| compound | symmetry | case | functional | remark | result |
|---|---|---|---|---|---|
| α-Al2O3 | R-3c | Hf on Al's site next to a vacancy of Al, charge 0, spin 1, about C1 symmetry, nucleus: Al with 6 O at 1.84 to 1.99 Å, 3.38 Å from the atom with the most spin | DFT-HSE06 | - | quadrupole coupling eQVzz/h of ²⁷Al -2.03 MHz; field-gradient asymmetry η 0.41; net spin on the atom (in its Voronoi cell) -0.004 electrons; net s spin on the atom (in its PAW sphere) -0.002 electrons; net p spin on the atom (in its PAW sphere) -0.004 electrons |
| 2H-AlN | - | S_N-Ga_Al associate, charge 0, spin 1/2, about Cs symmetry, nucleus: Al with 4 N at 1.89 to 1.92 Å, 2.64 Å from the atom with the most spin, mean of 2 alike | PBEsol on HSE06 geometries | the sign means little, as η is near 1 | quadrupole coupling eQVzz/h of ²⁷Al -2.00 MHz |